Calculated properties

Hf$_{0.5}$Zr$_{0.5}$O$_{2}$ + 6.25 at.% Tm (cation basis), orthorhombic Pbca, antipolar, with 1.56% of O sites empty to balance the dopant charge (fully relaxed, single Hf$_{15}$Zr$_{15}$Tm$_{2}$O$_{63}$ SQS) was studied in GGA-PBEsol (remark: not checked against measurements; 4f levels left out), where its calculated band-gap energy (counting any defect levels) equals 3.51 eV. Within LDA, antipolar orthorhombic (Pbca) Hf0.5Zr0.5O2 with C on 1.56% of the anion sites and compensating vacancies on 1.56% of the O sites (stress-free, one quasi-random Hf16Zr16CO62 cell) (remark: not checked against measurements) is found to have a calculated band-gap energy (counting any defect levels) of 2.24 eV.